| Compound | Space group | System | Theory | DOS within ~0.4 eV of EF [states/eV per atom] | Spin polarization near EF [%] | Total magnetization of the cell [Bohr magnetons] | Maximum atom-resolved spin moment [Bohr magnetons] |
|---|---|---|---|---|---|---|---|
| Sr2ZrRuO6 | I4/m | F replacing O (4-fold site), x_F = 16.7% | WC | 0.388 | -46.88 | 0.918 | 0.683 |